Simulation summary

Within r²SCAN, CaAl2Si2O8 (P21) is found to have a dominant Raman mode frequency of 510 cm^-1, an area percentage of the strongest Raman peak of 32, a Raman efficiency of the strongest peak of 18 ×10⁻⁹ per cm per sr, a Raman scattering efficiency integrated over the whole spectrum of 56 ×10⁻⁹ per cm per sr and a directionally averaged high-frequency permittivity of 2.48.

SnO (Pca2_1) was studied in r2SCAN+rVV10 and r2SCAN, where its dominant Raman mode frequency equals 218 cm^-1, its area percentage of the strongest Raman peak equals 50, its Raman efficiency of the strongest peak equals 1900 ×10⁻⁹ per cm per sr, its Raman scattering efficiency integrated over the whole spectrum equals 3800 ×10⁻⁹ per cm per sr and its directionally averaged high-frequency permittivity equals 6.18.

Within r2SCAN+rVV10 and r2SCAN, CaB2N2H10 (C2) is found to have a dominant Raman mode frequency of 2273 cm^-1, an area percentage of the strongest Raman peak of 17, a Raman efficiency of the strongest peak of 120 ×10⁻⁹ per cm per sr, a Raman scattering efficiency integrated over the whole spectrum of 740 ×10⁻⁹ per cm per sr and a directionally averaged high-frequency permittivity of 2.81.

ZnCu2Sr2O2S2 (I4/mmm) was studied in r²SCAN, where its dominant Raman mode frequency equals 94 cm^-1, its area percentage of the strongest Raman peak equals 39, its Raman efficiency of the strongest peak equals 590 ×10⁻⁹ per cm per sr, its Raman scattering efficiency integrated over the whole spectrum equals 1500 ×10⁻⁹ per cm per sr and its directionally averaged high-frequency permittivity equals 5.92.